MgNi<sub>2</sub>Te<sub>3</sub> (P6<sub>3</sub>22), (0001)-plane biaxial strain: +0.8% | MGGAC | density of states within about 0.4 eV of the Fermi level: 0.574 states/eV per atom
PtNiGe<sub>2</sub> (Pm), +2.4% biaxial strain in (100), no Poisson relaxation | GGA-PBEsol | density of states within about 0.4 eV of the Fermi level: 0.328 states/eV per atom | energy relative to the unstrained cell: 17.61 meV/atom | mean in-plane stress, positive in tension: 7.686 GPa
CaZrN<sub>2</sub> (P4/mmm), P2/m-ordered, unlike-pair fraction 67% | r²SCAN+SOC | density of states within about 0.4 eV of the Fermi level: 0.140 states/eV per atom
Ni<sub>2</sub>MnSb (P4<sub>2</sub>/mmc) | GGA-PBEsol | density of states within about 0.4 eV of the Fermi level: 0.612 states/eV per atom | spin polarisation near the Fermi level: -14.72 % | largest spin moment on one atom: 3.563 μB | energy relative to the Fm-3m order: 152.1 meV/atom
Zr<sub>4</sub>Ta<sub>4</sub>SiGe<sub>3</sub> (Pm) | GGA-PBEsol | density of states within about 0.4 eV of the Fermi level: 0.550 states/eV per atom | shear modulus (Hill average): 93.52 GPa | Young's modulus (Hill average): 236.8 GPa | Poisson's ratio (Hill average): 0.266 | longitudinal speed of sound in a polycrystal: 5.335 km/s | transverse speed of sound in a polycrystal: 3.013 km/s
Fe<sub>2</sub>GaC (P-6m2), (10-10)-plane biaxial strain: -3% | SOGGA | density of states within about 0.4 eV of the Fermi level: 0.657 states/eV per atom | largest spin moment on one atom: 1.202 μB
ZrNbSi<sub>4</sub>C<sub>6</sub> (Pmm2) | GGA-PBEsol | density of states within about 0.4 eV of the Fermi level: 0.186 states/eV per atom
CrZrN<sub>2</sub> (C2/m), two-up, one-down spin sequence | SOGGA | density of states within about 0.4 eV of the Fermi level: 0.471 states/eV per atom | spin polarisation near the Fermi level: 2.03 % | largest spin moment on one atom: 2.154 μB | energy relative to the parallel start: 119.6 meV per Cr atom
TaNb<sub>2</sub>Co<sub>2</sub>Al<sub>7</sub> (Cm), +1.5% axial strain along [010] at fixed cross-section | GGA-PBEsol | density of states within about 0.4 eV of the Fermi level: 0.673 states/eV per atom | energy relative to the unstrained cell: 3.083 meV/atom | uniaxial stress, positive in tension: 4.576 GPa
ZrSn3Se6Te2 (P3m1), on the lattice of ZrPt3Se6Te2 | HSE | density of states within about 0.4 eV of the Fermi level: 0.137 states/eV per atom
SnSTe (Cm) | r²SCAN+rVV10 | density of states within about 0.4 eV of the Fermi level: 0.231 states/eV per atom
CaFeNiSi<sub>2</sub> (C2) | HSE | density of states within about 0.4 eV of the Fermi level: 0.348 states/eV per atom